* a-In-Ga-O (cation ratio In:Ga = 1:1), O atom (bonded to 2 In and 1 Ga; 2.87 Å from the defect) at interstitial H (charge -1; as H on metal; nearest metals Ga at 1.8 Å, In at 2.0 Å, In at 2.7 Å, In at 3.1 Å and In at 3.4 Å): DFT (r2SCAN) (remark: not checked against measurements; a learned potential made the glass; usually not the lowest form at this charge; includes a lasting rearrangement of the glass; without the cell's charged background, about 0.2 eV higher per unit of positive charge; with the core hole its sign may differ) initial-state O 1s binding-energy shift (relative to its element's mean in the defect-free film) -0.27 eV, initial-state O 1s binding-energy shift (relative to the same atom without the defect) 0.09 eV
* low-density a-InGaZnO₄ (ρ = 5.53 g/cm³), O atom (bonded to 1 In, 1 Ga and 1 Zn; 3.14 Å from the defect) at an O vacancy (charge +2; the missing O was bonded to 3 In and 1 Ga; nearest metals In at 1.7 Å, Ga at 2.5 Å, In at 2.5 Å, In at 2.6 Å and Zn at 3.0 Å): DFT (r2SCAN) (remark: not checked against measurements; a learned potential made the glass; includes a lasting rearrangement of the glass; without the cell's charged background, about 0.2 eV higher per unit of positive charge; with the core hole its sign may differ) initial-state O 1s binding-energy shift (relative to its element's mean in the defect-free film) -0.39 eV, initial-state O 1s binding-energy shift (relative to the same atom without the defect) 0.15 eV
* amorphous In-Ga-Zn-O (In:Ga:Zn = 10:1:1), O atom (bonded to 2 In and 1 Zn; 2.76 Å from the defect) at an O vacancy (charge 0; the missing O was bonded to 2 In and 1 Zn; nearest metals In at 1.7 Å, In at 1.9 Å, Zn at 2.1 Å, In at 3.4 Å and In at 3.5 Å): DFT (r2SCAN) (remark: not checked against measurements; a learned potential made the glass; it may ionize in a larger cell; with the core hole its sign may differ) initial-state O 1s binding-energy shift (relative to its element's mean in the defect-free film) -0.36 eV, initial-state O 1s binding-energy shift (relative to the same atom without the defect) 0.33 eV
* amorphous In₂O₃, O atom (bonded to 4 In; 2.66 Å from the defect) at an O vacancy holding one H (charge +1; as H on metal; the missing O was bonded to 3 In; nearest metals In at 2.3 Å, In at 2.7 Å, In at 2.8 Å, In at 2.8 Å and In at 3.6 Å): DFT (r2SCAN) (remark: not checked against measurements; a learned potential made the glass; without the cell's charged background, about 0.2 eV higher per unit of positive charge; with the core hole its sign may differ) initial-state O 1s binding-energy shift (relative to its element's mean in the defect-free film) -0.13 eV, initial-state O 1s binding-energy shift (relative to the same atom without the defect) -0.06 eV
* amorphous In-Ga-Zn-O (In:Ga:Zn = 2:3:1), O atom (bonded to 2 Ga and 1 Zn; 2.38 Å from the defect) at an O vacancy holding two H (charge +2; as one H on metal and a hydroxyl; the missing O was bonded to 1 In and 2 Ga; nearest metals Ga at 2.0 Å, In at 2.0 Å, Ga at 2.5 Å, Zn at 3.5 Å and Ga at 3.5 Å): DFT (r2SCAN) (remark: not checked against measurements; a learned potential made the glass; without the cell's charged background, about 0.2 eV higher per unit of positive charge; with the core hole its sign may differ) initial-state O 1s binding-energy shift (relative to its element's mean in the defect-free film) -0.13 eV, initial-state O 1s binding-energy shift (relative to the same atom without the defect) 0.22 eV
* amorphous In-Ga-Zn-O (In:Ga:Zn = 2:1:1), O atom (bonded to 1 In and 3 Zn; to 1 In, 1 Ga and 2 Zn without the defect; 3.02 Å from the defect) at an O vacancy holding one H (charge +1; as H on metal; the missing O was bonded to 1 In, 1 Ga and 1 Zn; nearest metals Zn at 1.7 Å, In at 2.1 Å, Ga at 2.5 Å, Ga at 3.0 Å and Zn at 3.6 Å): DFT (r2SCAN) (remark: not checked against measurements; a learned potential made the glass; includes a lasting rearrangement of the glass; without the cell's charged background, about 0.2 eV higher per unit of positive charge; with the core hole its sign may differ) initial-state O 1s binding-energy shift (relative to its element's mean in the defect-free film) 0.23 eV, initial-state O 1s binding-energy shift (relative to the same atom without the defect) -0.07 eV
* amorphous In-Ga-Zn-O (In:Ga:Zn = 1:3:6), O atom (bonded to 1 Ga and 3 Zn; 2.64 Å from the defect) at interstitial H (charge -1; as a hydroxyl; nearest metals Zn at 2.4 Å, Zn at 2.4 Å, Zn at 2.6 Å, Zn at 2.7 Å and In at 2.7 Å): DFT (r2SCAN) (remark: not checked against measurements; a learned potential made the glass; it may ionize in a larger cell; metals trap two of the electrons, and in HSE06 such forms are almost never as stable as charge +1; without the cell's charged background, about 0.2 eV higher per unit of positive charge; with the core hole its sign may differ) initial-state O 1s binding-energy shift (relative to its element's mean in the defect-free film) 0.17 eV, initial-state O 1s binding-energy shift (relative to the same atom without the defect) 0.02 eV
* amorphous In-Ga-Zn-O (In:Ga:Zn = 1:1:4), O atom (bonded to 1 Ga and 2 Zn; to 1 In, 1 Ga and 2 Zn without the defect; 2.44 Å from the defect) at an O vacancy (charge +2; the missing O was bonded to 4 Zn; nearest metals Zn at 2.0 Å, Zn at 2.1 Å, Zn at 2.2 Å, Zn at 2.8 Å and Zn at 3.3 Å): DFT (r2SCAN) (remark: not checked against measurements; a learned potential made the glass; without the cell's charged background, about 0.2 eV higher per unit of positive charge; with the core hole its sign may differ) initial-state O 1s binding-energy shift (relative to its element's mean in the defect-free film) 0.34 eV, initial-state O 1s binding-energy shift (relative to the same atom without the defect) 0.18 eV